DFT results

non-crystalline SiO2 with 1 mol of OH per 6 mol of Si (simulation cell Si36O75H6), reaction Si-O + CH3OH → Si-OCH3 + H-O of one molecule with one Si-O bond, at one 1.64 Å bond picked as typical, with the attacked Si bonded to 4 O, and the leaving O to 2 Si at an angle of 132° to the bond by r2SCAN+rVV10 (remark: not checked against measurements; the glass is a bond-switching model; includes a lasting rearrangement of the glass) => energy of the pre-reaction complex relative to the gas-phase molecule and the bare glass -0.45 eV